Within r2SCAN meta-GGA, tetragonal GaNi2La2 (P4/mbm) is found to have a heat of formation of -0.41 eV atom⁻¹. Zn substituting for Ga (next to 4 P) in In5Ga2P5As2 (Cm) (1 in 6) was studied in r2SCAN meta-GGA, where its lattice parameter a equals 7.138 Å, its b-axis length equals 4.119 Å, its cell parameter along the c axis equals 23.78 Å, its doped-site bond distance d_avg, averaged over the 4 nearest neighbours equals 2.456 Å and its change in average atomic volume equals -0.197 %. InSb-IV (Cmcm) was studied in HSE03, where its N(E) within ~0.4 eV of EF equals 0.293 states/eV per atom. Within r2SCAN meta-GGA, half-Heusler CdNaAs is found to have a longitudinal wave speed cL in a polycrystal of 4.032 km/s, an isotropic aggregate VS of 2.314 km/s and a Debye temperature from elastic constants of 267.5 K. An atomically thin sheet of trigonal ZnPbSeTe (P3m1) (3 layers) was studied in HSE06+D3, where its computed band-gap energy equals 0.99 eV. Within r²SCAN+SOC, the (100) surface of Y5TeSe5 (C2/m) (12.2 Å film) is found to have a N(E) within ~0.2 eV of EF of 0.398 states/eV per atom. A neutral Nb monovacancy (site 2 of 3) in trigonal Nb10Si6C (P-31m) (34-atom cell) was studied in DFT (PBEsol), where its N(E) within ~0.4 eV of EF equals 0.461 states/eV per atom. Within r2SCAN meta-GGA, a neutral N interstitial in Zr3N2S (P63/mmc) (48-atom cell) is found to have a N(E) within ~0.4 eV of EF of 0.322 states/eV per atom. Within optB88-vdW, neutral Al on the Ga site (site 2 of 2) in triclinic Al3Ga4Sb7 (P1) (28-atom cell, from the pure elements) is found to have a defect formation energy of -0.30 eV. orthorhombic ordered Cd0.25Hg0.75S0.5Te0.25Se0.25 (Amm2) was studied in DFT-LDA, where its computed band-gap energy equals 0.00 eV. Within MS1, As substituting for Se (site 1 of 2) in In4S3Se2Te (Cm) (1 in 6) is found to have a N(E) within ~0.4 eV of EF of 0.253 states/eV per atom. orthorhombic Mn2CrSrF8 (Cmmm) was studied in DFT-LDA (remark: not the ground state), where its total magnetic moment per atom equals 1.17 μ_B/atom. orthorhombic IrTa (Pmma) was studied in HSE12, where its N(E) within ~0.4 eV of EF equals 0.572 states/eV per atom. The (100) surface of Ag2ClBr (Fmm2) (16.8 Å film) was studied in HSE06 hybrid DFT, where its electron affinity equals 4.05 eV. Within DFT (PBEsol), trigonal SrBa2Sb2 (P-3m1) is found to have an elastic stiffness coefficient c33 of 45.95 GPa, an elastic stiffness coefficient c44 of 14.99 GPa, a polycrystalline Poisson's ratio ν (Hill average) of 0.312, a longitudinal wave speed cL in a polycrystal of 3.056 km/s, an isotropic aggregate VS of 1.596 km/s and a Debye temperature from elastic constants of 154.1 K. Within HISS, orthorhombic CoVAs (Pnma) is found to have a N(E) within ~0.4 eV of EF of 0.187 states/eV per atom, an electron spin polarization in an energy window around EF of 43.69 % and a maximum site-projected spin moment of 1.875 μB. Within HSE06 hybrid DFT, an orthorhombic Al5Pd2Ba(010) slab (Immm) (18.3 Å film) is found to have a N(E) within ~0.2 eV of EF of 0.311 states/eV per atom. a triclinic CoPdAg2F6(110) slab (P-1) (12.8 Å film) was studied in r2SCAN meta-GGA, where its total magnetic moment per atom equals 0.30 μ_B/atom. Within vdW-DF2, Mo substituting for Ag in AgAlO2 (P63/mmc) (1 in 8) (remark: doubtful: the moment doesn't fit the electron count, so bands are partly filled on this k-mesh) is found to have a net magnetic moment of the simulation cell (spin only) of 4.518 μB and a maximum site-projected spin moment of 3.236 μB. Within DFT (PBEsol), a monoclinic GaKSe2(001) slab (C2/c) (16.1 Å film) is found to have a specific surface energy of 0.35 J m-2. A neutral Cs vacancy in CsMgBr3 (P63/mmc) (30-atom cell, from the pure elements) was studied in r2SCAN meta-GGA, where its defect formation energy equals 5.59 eV. cubic Y2BaO4 (Fd-3m) was studied in M06-2X, where its computed largest spacing between adjacent energy levels near the Fermi level equals 7.173 eV and its computed energy gap between occupied and unoccupied states equals 7.173 eV. Within r2SCAN meta-GGA, a neutral Zr-on-Pd antisite (site 2 of 5) in Sc3ZrPd12 (P4/mmm) (32-atom cell) is found to have a N(E) within ~0.4 eV of EF of 0.455 states/eV per atom. an orthorhombic MgCaSrAsSb(100) slab (Cmc2_1) (9.0 Å film) was studied in BLYP (remark: doubtful: it includes the strain energy of another functional's geometry), where its specific surface energy equals 0.73 J m-2.